DFT results

When MgZnSe2 (I-42d) is calculated with HSE06 hybrid DFT, the volume is 24.8 Å³/atom.
When Ni<sub>2</sub>CrF<sub>6</sub> (P4<sub>2</sub>/mnm) is calculated with r²SCAN+U, the largest altermagnetic band splitting is 0.10 eV, the mean altermagnetic spin-splitting energy ⟨ΔE⟩ is 0.038 eV and the E(lowest non-altermagnetic order) − E(lowest altermagnetic order) is 2.6 meV per magnetic atom.
When KScHfO<sub>4</sub> (Pmma) is calculated with r2SCAN meta-GGA, the magnetic moment is 0.00 μB per atom.
We ran DFT (PBE) on HfGe<sub>2</sub>O<sub>6</sub> (P-31m) and found that its volume is 10.7 Å³/atom.
When Rb<sub>3</sub>Cd<sub>2</sub>As<sub>2</sub>F<sub>13</sub> (C2/m) is calculated with r2SCAN meta-GGA, the D<sub>calc</sub> is 4.32 g/cm³, the E<sub>compound</sub> − E<sub>competing</sub> phases is 24 meV per atom and the E<sub>coh</sub> is 3.65 eV atom⁻¹.
We ran r²SCAN+U+rVV10 on FeCl<sub>2</sub> (ferrous chloride) (C2/m) and found that its current spin polarization along the optimal direction is 0.0 %, its largest altermagnetic band splitting is 0.00 eV and its mean altermagnetic spin-splitting energy ⟨ΔE⟩ is 0.000 eV.
When LiCuFe2Se4 (lithium copper iron selenide) (Pc) (transition: Curie) is calculated with PBE force theorem, the θ<sub>CW</sub> (magnetic force theorem) is -1286 K and the width of the magnon spectrum from force-theorem calculations is 234 meV.
We ran HSE06 hybrid DFT on Nb2Fe2SnTe (I-42d) and found that its theoretical band-gap energy is 1.34 eV.